We ran DFT-PBEsol on a (100) slab of Co2NiSi6 (Immm, orthorhombic) (5.6 Å thick layer) and found that its mean nearest-neighbor separation is 2.286 Å, its slab thickness between the outermost nuclei is 3.775 Å and its shortest interatomic distance is 2.276 Å. When NaLaNi2O4 (Amm2, orthorhombic) is calculated with DFT-PBE, the enthalpy of formation is -1.66 eV/atom. When the (11-20) surface of TlAlPAs (P3m1) (12.3 Å film) is calculated with WC, the ionization potential (IP) is 4.74 eV. We ran vdW-DF-cx on a neutral H-site vacancy (site 2 of 2) in NaLi3H8N4 (I-4, tetragonal) (32-atom supercell) and found that its net spin magnetisation per cell is 1 μ_B and its maximum atom-resolved spin moment is 0.752 μ_B. When a Ga dopant on a Sc site in ScAlN2 (P4/mmm, tetragonal) (+2% (001) epitaxial strain, dopant fraction 1/8) is calculated with DFT-PBE, the calculated maximum bandgap in the neighbourhood of the Fermi energy is 1.130 eV and the calculated ε(lowest unoccupied) − ε(highest occupied) is 1.130 eV. In the lab, bulk Sb2S3 (Pnma) shows a smallest direct gap of 1.72 eV (single crystal, optical absorption). When a sheet of Sb2S3 (Pnma) (2 layers) is calculated with DFT-HSE06, the calculated minimum direct band gap is 1.969 eV. When In4Ga2AsP5 (Cm, monoclinic) is calculated with MACE-MPA-0 (machine-learned potential), the volume is 25.2 A^3/atom. We ran DFT-PBE on a P dopant on a S site in pyrite FeS2 (Pa-3, cubic) (12.5% P doping) and found that its net spin magnetisation per cell is 1 μ_B and its maximum atom-resolved spin moment is 0.373 μ_B. We ran MACE-MPA-0 (machine-learned potential) on L12 CuPt3 (Pm-3m, cubic) and found that its enthalpy of mixing ΔH_mix with respect to pure Fm-3m platinum and Fm-3m copper is -103.6 meV per atom. We ran DFT-PBEsol on a (111) slab of AuCu3-type ScPd3 (4.6 Å thick layer) and found that its mean nearest-neighbor separation is 2.665 Å, its slab thickness between the outermost nuclei is 2.231 Å and its shortest interatomic distance is 2.665 Å. We ran DFT-PBEsol on a neutral N interstitial in HfTiMo2Si4 (Pm) (32-atom cell, from the pure elements) and found that its defect formation enthalpy ΔHf is 0.20 eV. We ran DFT-PBEsol on Mg2GeSiN4 (P21, monoclinic) and found that its enthalpy of formation is -0.97 eV/atom. As measured, InSb (F-43m) has an ionisation energy of 4.8 eV (photoemission threshold). We ran DFT-r2SCAN on a (11-20) slab of wurtzite InSb (P63mc, hexagonal) (7.0 Å thick layer) and found that its ionization potential (IP) is 5.13 eV. We ran PET-MAD-S 1.6 (machine-learned potential) on In3Al2As4Sb (P1, triclinic) and found that its volume is 27.4 A^3/atom. In the lab, ZnTiO3 (R-3) shows a band gap of 3.06 eV. We ran HSEsol on ecandrewsite (ZnTiO3) and found that its calculated minimum direct band gap is 4.761 eV. We ran DFT (LDA) on MnZnS2 (P3m1) (remark: not the ground state) and found that its net magnetic moment μ is 1.25 μB/atom.